First-principles data

HISS predicts that KLiPdCl6 in No. 149 (remark: doubtful) has an effective mass of electrons of 4.70 m_e.
rVV10 gives SnPt3S4Se4 in Cm (remark: doubtful: the gap is so narrow that the bands may be inverted) an effective mass of electrons of 0.43 m_e.
TPSS gives Al3PAs2 in No. 44 (remark: doubtful) an effective mass of electrons of 0.31 m_e.
PBEsol predicts that KLi2Sb in No. 59 has an effective mass of electrons of 0.25 m_e.
PBEsol predicts that Ag2AlF5 in Immm has an effective mass of electrons of 0.54 m_e.
HSEsol+SOC gives a sheet of Y2CBr2 in No. 166 (thickness of 3 layers) an effective mass of electrons of 0.36 m_e.
HISS gives BeZn2CdSeTe3 in Cm an effective mass of electrons of 0.20 m_e.
GAM predicts that Zr3Ni4Bi2Sb2 in I-42m has an effective mass of electrons of 0.45 m_e.